Co(iPr-amd)2 adsorbed on Al/Co-terminated CoAl(110) (iPr-amd: N,N'-diisopropylacetamidinate) was studied in RPBE//rev-vdW-DF2 (remark: the same calculation in rev-vdW-DF2 missed its lab check; the program warned about an electronic state; may be bound too weakly, as this method favours another spin), where its ΔE_ads (negative for stable adsorption) equals 0.74 eV and its ΔE_form (ref. Co(s), CH4(g), NH3(g), H2(g)) equals 19.18 eV.
SiHMe3 adsorbed on Ge(100)-(2×1), with one H on each dimer atom (not dissociated, surface concentration 0.78E14 cm-2) was studied in ωB97M-V//r²SCAN+rVV10 (remark: not checked against measurements), where its binding energy to the surface (negative if bound) equals -0.40 eV.
AlHMe2 adsorbed on amorphous HfO2 with 6.7 OH per nm² (coverage 0.84 per nm², intact) was studied in RPBE-D3//r²SCAN+rVV10 (remark: not checked against measurements; one small patch, and a learned potential made the glass; counts from the monomer, though the vapour can be largely dimers), where its binding energy to the surface (negative if bound) equals -1.82 eV.
CO on α-cristobalite SiO2(101) with 4.9 single silanols per nm² (not dissociated, surface concentration 0.61E14 cm-2) was studied in RPBE-D3//r²SCAN+rVV10 (remark: the same calculation in r2SCAN+rVV10 missed its lab check), where its binding energy to the surface (negative if bound) equals -0.18 eV.
Within rev-vdW-DF2, (CH3)3CNH2(ad) on a Ru(0001) slab preloaded with 2.5 acac ligands per nm² (1.59 nm² cell, acac: acetylacetonate) (remark: this method missed its lab check on clean surfaces) is found to have a ΔE_ads (negative for stable adsorption) of -0.91 eV.
Si(100)-(2×1) with one H on each dimer atom and adsorbed GeCl4 (not dissociated, surface concentration 0.85E14 cm-2) was studied in r²SCAN+rVV10 (remark: not checked against measurements; at best metastable, as a reacted form is lower in r2SCAN+rVV10), where its binding energy to the surface (negative if bound) equals -0.33 eV.
AlCl3 on wurtzite-type ZnO(10-10) bearing 3.0 singly coordinated OH, 3.0 bridging OH and 3.0 molecular H2O per nm² (not dissociated, surface concentration 0.75E14 cm-2) was studied in RPBE-D3//r²SCAN+rVV10 (remark: not checked against measurements; counts from the monomer, though the vapour can be largely dimers; a bond of the surface opens), where its binding energy to the surface (negative if bound) equals -2.13 eV.
Within HSE06-D3//r²SCAN+rVV10, H2O on AlN(10-10) with each top-layer Al capped by one F and each top-layer N by one H (not dissociated, surface concentration 1.08E14 cm-2) (remark: not checked against measurements) is found to have a binding energy to the surface (negative if bound) of -0.63 eV.
Within RPA@PBEsol//r²SCAN+rVV10, Cl adatom on clean W(110) (adsorbate loading of 0.88 per nm²) (remark: not checked against measurements; the RPA's k-mesh may be too coarse) is found to have a binding energy to the surface (negative if bound) of -3.82 eV.
benzotriazole adsorbed on fluorinated α-Al2O3(0001), with 15.3 bridging F per nm² (not dissociated, surface concentration 0.73E14 cm-2) was studied in r²SCAN+rVV10 (remark: not checked against measurements), where its binding energy to the surface (negative if bound) equals -0.55 eV.
Within r²SCAN+rVV10, PH3 on free-standing monolayer MoS2 with 1/16 of the top-layer S atoms removed (not dissociated, surface concentration 0.72E14 cm-2) (remark: not checked against measurements) is found to have a binding energy to the surface (negative if bound) of -0.23 eV.
MeSH adsorbed on bare β-Mo2N(001) (not dissociated, surface concentration 0.69E14 cm-2) was studied in r²SCAN+rVV10 (remark: this method missed its lab check; the surface is metastable, as it has a lower form; at best metastable, as a reacted form is lower in r2SCAN+rVV10), where its binding energy to the surface (negative if bound) equals -1.30 eV.
Within RPBE//rev-vdW-DF2, Mo((CH3)3CN)2(N(CH3)2)2 adsorbed on Mo(110) precovered with 14.3 Zn per nm² (A = 1.75 nm²) (remark: the same calculation in rev-vdW-DF2 missed its lab check on clean surfaces) is found to have a ΔE_ads (negative for stable adsorption) of 1.54 eV.
Within RPBE-D3//r²SCAN+rVV10, CO on clean GaN(10-10) (not dissociated, surface concentration 1.01E14 cm-2) (remark: not checked against measurements) is found to have a binding energy to the surface (negative if bound) of -0.58 eV.
NH2 on the TiN(111) surface with a full monolayer of O substituting for the next N layer (not dissociated, surface concentration 1.08E14 cm-2) was studied in RPA@PBEsol//r²SCAN+rVV10 (remark: not checked against measurements; an idealized termination; a bond of the surface opens), where its binding energy to the surface (negative if bound) equals -2.52 eV.
Within r²SCAN+rVV10//rev-vdW-DF2, CH2CNH adsorbed on the Ni/Si termination of NiSi(111) (remark: the same calculation in rev-vdW-DF2 missed its lab check) is found to have a ΔE_ads (negative for stable adsorption) of -2.99 eV and an energy of formation from CH4(g), NH3(g) and H2(g) of 1.79 eV.
Within RPBE-D3//r²SCAN+rVV10, O2 adsorbed at the fluorinated (-111) face of monoclinic ZrO2, 18.0 F per square nanometre (not dissociated, surface concentration 0.75E14 cm-2) (remark: not checked against measurements; the surface is metastable, as it has a lower form) is found to have a binding energy to the surface (negative if bound) of -0.04 eV.
Within r²SCAN+rVV10//rev-vdW-DF2, SiI2 adspecies on the Si termination of CoSi2(111) (remark: the same calculation in rev-vdW-DF2 missed its lab check) is found to have a ΔE_ads (negative for stable adsorption) of -2.91 eV and an energy of formation from HI(g), SiH4(g) and H2(g) of -2.73 eV.
Within ωB97M-V//r²SCAN+rVV10, SnCl4 on an initially clean TiO2(101) surface, anatase polymorph (not dissociated, surface concentration 0.86E14 cm-2) (remark: not checked against measurements) is found to have a binding energy to the surface (negative if bound) of -1.54 eV.
Within vdW-DF2, (1,3-cyclohexadiene)(methylcyclopentadienyl)iridium adsorbed on Ir(111), with a quarter layer of O in fcc hollows (2×2) (coverage 0.98 per nm², intact) (remark: not checked against measurements) is found to have a binding energy to the surface (negative if bound) of -0.82 eV.
SiCl4 adsorbate on dimerized Si0.5Ge0.5(100), 2×1 reconstruction, every dimer atom carrying exactly one H (not dissociated, surface concentration 0.82E14 cm-2) was studied in HSE06-D3//r²SCAN+rVV10 (remark: not checked against measurements; one random arrangement of the alloy), where its binding energy to the surface (negative if bound) equals -0.49 eV.
CH3 on the Al/Ni-terminated (110) surface of NiAl at an initial Cl coverage of 7.5 atoms nm⁻² (A = 0.94 nm²) was studied in rev-vdW-DF2 (remark: this method missed its lab check on clean surfaces), where its ΔE_ads (negative for stable adsorption) equals -1.88 eV and its ΔE_ads relative to the clean surface (positive = weaker adsorption) equals -0.20 eV.
Within ωB97M-V//r²SCAN+rVV10, PH3 adsorbed on bare β-Ga2O3(010) (coverage 0.73 per nm², intact) (remark: not checked against measurements; the surface is metastable, as it has a lower form) is found to have a binding energy to the surface (negative if bound) of -1.17 eV.
Within rev-vdW-DF2, HF adspecies on the Al termination of Al3Ta(110) (remark: this method missed its lab check) is found to have a ΔE_ads (negative for stable adsorption) of -0.30 eV.